| compound | symmetry | case | theory | remark | highest phonon wavenumber at q = 0 (without LO–TO splitting) [cm-1] |
|---|---|---|---|---|---|
| ScSbF₆ | C2/m, #12 | lattice parameters set to InSbF₆ values | r²SCAN | without LO-TO splitting | 577 |